Calculations on a surface O atom (bonded to H and 2 Zn; accepting an H bond from O; 0.2 Å above the adsorbate-free surface's top heavy atom) beside the adsorbed product of the step O-H* + SnMe(NMe2)3 → O-SnMe(NMe2)2* + HNMe2 on hydroxyl-terminated wurtzite ZnO(0001) with bridging OH at a surface density of 5.6 nm⁻² (coverage = 0.92/nm2) with r2SCAN ΔSCF on r2SCAN+rVV10 geometries (remark: its lab check passed, but had no case like this; the slab has an unscreened polarization field; the product may have lower forms) yield a final-state contribution to the O 1s core-level shift relative to the substrate peak of 0.99 eV.